First-principles data

Compound; Symmetry; Case; Method; Remark; E_form [eV per atom]
SiGe3S8; C2; -; r2SCAN+rVV10; doubtful: it includes the strain energy of another functional's geometry; -0.48
ordered AlAs0.25P0.25Sb0.5; No. 8; -; revPBE; doubtful: it includes the strain energy of another functional's geometry; -0.34
Lu3ScOs8; P3m1; -; DFT (PBE); -; -0.35
PbSn3C2Ge2; No. 160; -; DFT (PBEsol); -; 0.69
ilmenite-type KSbO3; -; -; DFT (PBE); -; -1.56
ordered Al2.5In0.5NP2; No. 6; -; TPSS; doubtful: it includes the strain energy of another functional's geometry; -0.58
InTi4C2Sb; No. 187; -; DFT (PBE); -; -0.72
Pt3Te2; No. 139; two-dimensional (2D) nanosheet, number of layers: 1; PET-OMat-S (machine-learned potential); doubtful: it includes the strain energy of another functional's geometry; -0.11